DFT results

orthorhombic La2CoIr in Amm2
functional: r2SCAN
5d-projected local density of states at the Fermi level per eV per lanthanum atom: 0.58
4f-projected local density of states at the Fermi level per eV per lanthanum atom: 0.066
3d-projected local density of states at the Fermi level per eV per cobalt atom: 0.61
5d-projected local density of states at the Fermi level per eV per iridium atom: 0.25

tetragonal Fe3RhIr12 in P4/mmm
functional: r2SCAN
3d-projected local density of states at the Fermi level per eV per iron atom: 0.53
4d-projected local density of states at the Fermi level per eV per rhodium atom: 1.00
5d-projected local density of states at the Fermi level per eV per iridium atom: 0.80

Rh4Zn2GaSi in P4/mmm
functional: r2SCAN
4d-projected local density of states at the Fermi level per eV per rhodium atom: 0.24
3d-projected local density of states at the Fermi level per eV per zinc atom: 0.008
4s-projected local density of states at the Fermi level per eV per gallium atom: 0.021
4p-projected local density of states at the Fermi level per eV per gallium atom: 0.087
3p-projected local density of states at the Fermi level per eV per silicon atom: 0.12

tetragonal Ni2Rh9Pt in P4/mmm
functional: r2SCAN
3d-projected local density of states at the Fermi level per eV per nickel atom: 0.66
4d-projected local density of states at the Fermi level per eV per rhodium atom: 1.13
5d-projected local density of states at the Fermi level per eV per platinum atom: 0.95

La6RuPt3 in P21/c
functional: r2SCAN
5d-projected local density of states at the Fermi level per eV per lanthanum atom: 0.69
4f-projected local density of states at the Fermi level per eV per lanthanum atom: 0.063
4d-projected local density of states at the Fermi level per eV per ruthenium atom: 0.18
5d-projected local density of states at the Fermi level per eV per platinum atom: 0.081

tetragonal YSi3 in I4/mmm
functional: r2SCAN
4d-projected local density of states at the Fermi level per eV per yttrium atom: 0.42
3p-projected local density of states at the Fermi level per eV per silicon atom: 0.21

spinel Yb2MnSe4
functional: r²SCAN+rVV10
5d-projected local density of states at the Fermi level per eV per ytterbium atom: 0.039
4f-projected local density of states at the Fermi level per eV per ytterbium atom: 1.58
3d-projected local density of states at the Fermi level per eV per manganese atom: 0.073
4p-projected local density of states at the Fermi level per eV per selenium atom: 0.18

Co3Ni in Pmmn
functional: r2SCAN
3d-projected local density of states at the Fermi level per eV per cobalt atom: 0.46
3d-projected local density of states at the Fermi level per eV per nickel atom: 0.43

tetragonal BaZn2SnBi in P4/nmm
functional: r²SCAN+rVV10
5d-projected local density of states at the Fermi level per eV per barium atom: 0.15
3d-projected local density of states at the Fermi level per eV per zinc atom: 0.006
5s-projected local density of states at the Fermi level per eV per tin atom: 0.008
5p-projected local density of states at the Fermi level per eV per tin atom: 0.36
6s-projected local density of states at the Fermi level per eV per bismuth atom: 0.029
6p-projected local density of states at the Fermi level per eV per bismuth atom: 0.41

hexagonal CaCuSi in P63/mmc
functional: r2SCAN
3d-projected local density of states at the Fermi level per eV per calcium atom: 0.41
3d-projected local density of states at the Fermi level per eV per copper atom: 0.24
3p-projected local density of states at the Fermi level per eV per silicon atom: 1.08

LaPd7O12 in Im-3
functional: r2SCAN
5d-projected local density of states at the Fermi level per eV per lanthanum atom: 0.034
4f-projected local density of states at the Fermi level per eV per lanthanum atom: 0.010
4d-projected local density of states at the Fermi level per eV per palladium atom: 0.59
2p-projected local density of states at the Fermi level per eV per oxygen atom: 0.26

hexagonal Sr5Si7 in P-62m
functional: r2SCAN
4d-projected local density of states at the Fermi level per eV per strontium atom: 0.24
3p-projected local density of states at the Fermi level per eV per silicon atom: 0.14

tetragonal Ni2VSe4 in P-42m
functional: r²SCAN+rVV10
3d-projected local density of states at the Fermi level per eV per nickel atom: 0.22
3d-projected local density of states at the Fermi level per eV per vanadium atom: 0.097
4p-projected local density of states at the Fermi level per eV per selenium atom: 0.071

monoclinic La4SiTeS2 in P2/m
functional: r²SCAN+rVV10
5d-projected local density of states at the Fermi level per eV per lanthanum atom: 0.56
4f-projected local density of states at the Fermi level per eV per lanthanum atom: 0.096
3p-projected local density of states at the Fermi level per eV per silicon atom: 0.16
5s-projected local density of states at the Fermi level per eV per tellurium atom: 0.001
5p-projected local density of states at the Fermi level per eV per tellurium atom: 0.064
3p-projected local density of states at the Fermi level per eV per sulfur atom: 0.050

Ni15PdAl4 in P4/mmm
functional: r2SCAN
3d-projected local density of states at the Fermi level per eV per nickel atom: 0.66
4d-projected local density of states at the Fermi level per eV per palladium atom: 0.66
3p-projected local density of states at the Fermi level per eV per aluminum atom: 0.14

Pd8Ge2As in C2/m
functional: r2SCAN
4d-projected local density of states at the Fermi level per eV per palladium atom: 0.23
4s-projected local density of states at the Fermi level per eV per germanium atom: 0.067
4p-projected local density of states at the Fermi level per eV per germanium atom: 0.35
4s-projected local density of states at the Fermi level per eV per arsenic atom: 0.071
4p-projected local density of states at the Fermi level per eV per arsenic atom: 0.34